DFT results

Q: What does HISS give for a V_O–S complex near the m-HfO2(001)/a-SiO2 interface (defect depth 0.2 Å from interface 1, host m-HfO2) (remark: one site in one model; the defect moves or rebonds away from this site; not checked against measurements)?
A: The passivation reaction energy (negative if exothermic) exchanging atoms with orthorhombic S8 (Fermi level at mid-gap of monoclinic HfO2) is 1.49 eV and the passivation reaction energy (negative if exothermic) from H2S, releasing H2 (Fermi level at mid-gap of monoclinic HfO2) is 1.99 eV.

Q: What does HISS give for a regular Si-Si bond with added S near the interface of Si4O5N2 on Si(001) (distance from interface 1 into the Si: 1.0 Å) (remark: one site in one model; not checked against measurements)?
A: The passivation reaction energy (negative if exothermic) exchanging atoms with orthorhombic S8 (Fermi level at mid-gap of Si) is -0.88 eV and the passivation energy E_pass (H2S in, H2 out, negative = exothermic) at midgap Fermi level of Si is -0.38 eV.